Task: estimate the r2SCAN result for Al3Ag2Eu in P6/mmm.
Answer: Fermi-level DOS projected onto Eu 5d orbitals (per eV per Eu atom) 0.41, Fermi-level DOS projected onto Eu 4f orbitals (per eV per Eu atom) 0.85, Fermi-level DOS projected onto Ag 4d orbitals (per eV per Ag atom) 0.045 and Fermi-level DOS projected onto Al 3p orbitals (per eV per Al atom) 0.26

Task: estimate the r2SCAN result for Rh2GeSb in Pmn2_1.
Answer: Fermi-level DOS projected onto Rh 4d orbitals (per eV per Rh atom) 0.16, Fermi-level DOS projected onto Ge 4s orbitals (per eV per Ge atom) 0.019, Fermi-level DOS projected onto Ge 4p orbitals (per eV per Ge atom) 0.11, Fermi-level DOS projected onto Sb 5s orbitals (per eV per Sb atom) 0.021 and Fermi-level DOS projected onto Sb 5p orbitals (per eV per Sb atom) 0.12

Q: What does r2SCAN give for GaZnPt2La in I-4m2?
A: The Fermi-level DOS projected onto La 5d orbitals (per eV per La atom) is 0.68, the Fermi-level DOS projected onto La 4f orbitals (per eV per La atom) is 0.12, the Fermi-level DOS projected onto Pt 5d orbitals (per eV per Pt atom) is 0.24, the Fermi-level DOS projected onto Zn 3d orbitals (per eV per Zn atom) is 0.009, the Fermi-level DOS projected onto Ga 4s orbitals (per eV per Ga atom) is 0.089 and the Fermi-level DOS projected onto Ga 4p orbitals (per eV per Ga atom) is 0.61.

Task: estimate the r2SCAN result for RhRuNbGe in I-4m2.
Answer: Fermi-level DOS projected onto Nb 4d orbitals (per eV per Nb atom) 0.42, Fermi-level DOS projected onto Ru 4d orbitals (per eV per Ru atom) 0.25, Fermi-level DOS projected onto Rh 4d orbitals (per eV per Rh atom) 0.27, Fermi-level DOS projected onto Ge 4s orbitals (per eV per Ge atom) 0.006 and Fermi-level DOS projected onto Ge 4p orbitals (per eV per Ge atom) 0.12

Task: estimate the r2SCAN result for Re2Sc3Si4 in C2/c.
Answer: Fermi-level DOS projected onto Sc 3d orbitals (per eV per Sc atom) 0.49, Fermi-level DOS projected onto Re 5d orbitals (per eV per Re atom) 0.75 and Fermi-level DOS projected onto Si 3p orbitals (per eV per Si atom) 0.14

Task: estimate the r2SCAN result for Pd6La2P3 in P-62m.
Answer: Fermi-level DOS projected onto La 5d orbitals (per eV per La atom) 0.36, Fermi-level DOS projected onto La 4f orbitals (per eV per La atom) 0.049, Fermi-level DOS projected onto Pd 4d orbitals (per eV per Pd atom) 0.26 and Fermi-level DOS projected onto P 3p orbitals (per eV per P atom) 0.37

Task: estimate the r2SCAN result for Fe6CoGe in R-3m.
Answer: Fermi-level DOS projected onto Fe 3d orbitals (per eV per Fe atom) 0.56, Fermi-level DOS projected onto Co 3d orbitals (per eV per Co atom) 0.12, Fermi-level DOS projected onto Ge 4s orbitals (per eV per Ge atom) 0.048 and Fermi-level DOS projected onto Ge 4p orbitals (per eV per Ge atom) 0.27

Q: What does r2SCAN give for Al4NiFeY2 in Amm2?
A: The Fermi-level DOS projected onto Y 4d orbitals (per eV per Y atom) is 0.72, the Fermi-level DOS projected onto Fe 3d orbitals (per eV per Fe atom) is 0.91, the Fermi-level DOS projected onto Ni 3d orbitals (per eV per Ni atom) is 0.39 and the Fermi-level DOS projected onto Al 3p orbitals (per eV per Al atom) is 0.33.

Task: estimate the r2SCAN result for YPd3O6 in Cmmm.
Answer: Fermi-level DOS projected onto Y 4d orbitals (per eV per Y atom) 0.044, Fermi-level DOS projected onto Pd 4d orbitals (per eV per Pd atom) 0.28 and Fermi-level DOS projected onto O 2p orbitals (per eV per O atom) 0.10

Task: estimate the r2SCAN result for AuCu4Mn in Cmmm.
Answer: Fermi-level DOS projected onto Mn 3d orbitals (per eV per Mn atom) 0.41, Fermi-level DOS projected onto Cu 3d orbitals (per eV per Cu atom) 0.10 and Fermi-level DOS projected onto Au 5d orbitals (per eV per Au atom) 0.071

Task: estimate the r2SCAN result for Sn2GaSr2 in C2/m.
Answer: Fermi-level DOS projected onto Sr 4d orbitals (per eV per Sr atom) 0.22, Fermi-level DOS projected onto Ga 4s orbitals (per eV per Ga atom) 0.048, Fermi-level DOS projected onto Ga 4p orbitals (per eV per Ga atom) 0.13, Fermi-level DOS projected onto Sn 5s orbitals (per eV per Sn atom) 0.022 and Fermi-level DOS projected onto Sn 5p orbitals (per eV per Sn atom) 0.24

Task: estimate the r2SCAN result for SnCr4GeN2 in P-6m2.
Answer: Fermi-level DOS projected onto Cr 3d orbitals (per eV per Cr atom) 0.18, Fermi-level DOS projected onto Sn 5s orbitals (per eV per Sn atom) 0.010, Fermi-level DOS projected onto Sn 5p orbitals (per eV per Sn atom) 0.11, Fermi-level DOS projected onto Ge 4s orbitals (per eV per Ge atom) 0.011, Fermi-level DOS projected onto Ge 4p orbitals (per eV per Ge atom) 0.15 and Fermi-level DOS projected onto N 2p orbitals (per eV per N atom) 0.024

Q: What does r2SCAN give for ZnPt3Sr2 in P6_3/mmc?
A: The Fermi-level DOS projected onto Sr 4d orbitals (per eV per Sr atom) is 0.53, the Fermi-level DOS projected onto Pt 5d orbitals (per eV per Pt atom) is 0.23 and the Fermi-level DOS projected onto Zn 3d orbitals (per eV per Zn atom) is 0.008.

Task: estimate the r2SCAN result for Y4Ni11In20 in C2/m.
Answer: Fermi-level DOS projected onto Y 4d orbitals (per eV per Y atom) 0.51, Fermi-level DOS projected onto Ni 3d orbitals (per eV per Ni atom) 0.49, Fermi-level DOS projected onto In 5s orbitals (per eV per In atom) 0.037 and Fermi-level DOS projected onto In 5p orbitals (per eV per In atom) 0.22

Task: estimate the r2SCAN result for HfZrCo2Zn in Imm2.
Answer: Fermi-level DOS projected onto Hf 5d orbitals (per eV per Hf atom) 0.66, Fermi-level DOS projected onto Zr 4d orbitals (per eV per Zr atom) 0.73, Fermi-level DOS projected onto Co 3d orbitals (per eV per Co atom) 0.37 and Fermi-level DOS projected onto Zn 3d orbitals (per eV per Zn atom) 0.012

Q: What does r2SCAN give for FeCrZr in C2/m?
A: The Fermi-level DOS projected onto Zr 4d orbitals (per eV per Zr atom) is 0.63, the Fermi-level DOS projected onto Cr 3d orbitals (per eV per Cr atom) is 0.63 and the Fermi-level DOS projected onto Fe 3d orbitals (per eV per Fe atom) is 0.51.

Q: What does r2SCAN give for FeMgGe in P4/nmm?
A: The Fermi-level DOS projected onto Fe 3d orbitals (per eV per Fe atom) is 0.67, the Fermi-level DOS projected onto Ge 4s orbitals (per eV per Ge atom) is 0.030 and the Fermi-level DOS projected onto Ge 4p orbitals (per eV per Ge atom) is 0.41.

Q: What does r2SCAN give for Ni4Y2AsP3 in P-4m2?
A: The Fermi-level DOS projected onto Y 4d orbitals (per eV per Y atom) is 0.31, the Fermi-level DOS projected onto Ni 3d orbitals (per eV per Ni atom) is 0.41, the Fermi-level DOS projected onto As 4s orbitals (per eV per As atom) is 0.023, the Fermi-level DOS projected onto As 4p orbitals (per eV per As atom) is 0.16 and the Fermi-level DOS projected onto P 3p orbitals (per eV per P atom) is 0.23.

Q: What does r2SCAN give for Ga5AuY in P4/mmm?
A: The Fermi-level DOS projected onto Y 4d orbitals (per eV per Y atom) is 0.37, the Fermi-level DOS projected onto Au 5d orbitals (per eV per Au atom) is 0.092, the Fermi-level DOS projected onto Ga 4s orbitals (per eV per Ga atom) is 0.097 and the Fermi-level DOS projected onto Ga 4p orbitals (per eV per Ga atom) is 0.24.

Task: estimate the r2SCAN result for Al2PdLa2 in C2/m.
Answer: Fermi-level DOS projected onto La 5d orbitals (per eV per La atom) 0.87, Fermi-level DOS projected onto La 4f orbitals (per eV per La atom) 0.097, Fermi-level DOS projected onto Pd 4d orbitals (per eV per Pd atom) 0.27 and Fermi-level DOS projected onto Al 3p orbitals (per eV per Al atom) 0.58

Q: What does r2SCAN give for Y4SnC2Bi in P-6m2?
A: The Fermi-level DOS projected onto Y 4d orbitals (per eV per Y atom) is 0.54, the Fermi-level DOS projected onto Sn 5s orbitals (per eV per Sn atom) is 0.023, the Fermi-level DOS projected onto Sn 5p orbitals (per eV per Sn atom) is 0.38, the Fermi-level DOS projected onto C 2p orbitals (per eV per C atom) is 0.019, the Fermi-level DOS projected onto Bi 6s orbitals (per eV per Bi atom) is 0.011 and the Fermi-level DOS projected onto Bi 6p orbitals (per eV per Bi atom) is 0.34.

Task: estimate the r2SCAN result for Zn3CuPd in Pnma.
Answer: Fermi-level DOS projected onto Pd 4d orbitals (per eV per Pd atom) 0.16, Fermi-level DOS projected onto Cu 3d orbitals (per eV per Cu atom) 0.075 and Fermi-level DOS projected onto Zn 3d orbitals (per eV per Zn atom) 0.006

Q: What does r2SCAN give for Zn2EuP2 in P-3m1?
A: The Fermi-level DOS projected onto Eu 5d orbitals (per eV per Eu atom) is 0.14, the Fermi-level DOS projected onto Eu 4f orbitals (per eV per Eu atom) is 0.37, the Fermi-level DOS projected onto Zn 3d orbitals (per eV per Zn atom) is 0.003 and the Fermi-level DOS projected onto P 3p orbitals (per eV per P atom) is 0.046.

Task: estimate the r2SCAN result for AgPd4Sb in C2/m.
Answer: Fermi-level DOS projected onto Pd 4d orbitals (per eV per Pd atom) 0.32, Fermi-level DOS projected onto Ag 4d orbitals (per eV per Ag atom) 0.075, Fermi-level DOS projected onto Sb 5s orbitals (per eV per Sb atom) 0.096 and Fermi-level DOS projected onto Sb 5p orbitals (per eV per Sb atom) 0.50